| Formula | Symmetry | Case | Functional | Result |
|---|---|---|---|---|
| LaNi₂ScSi₂ (112̄0) | P3̄m1 | 4.1 Å film | hybrid DFT (HSE06) | work function Φ 3.35 eV |
| Al₃As₂Sb (101̄0) | P6₃mc | 7.1 Å film | DFT-PBEsol | conduction band minimum below the vacuum level 3.94 eV |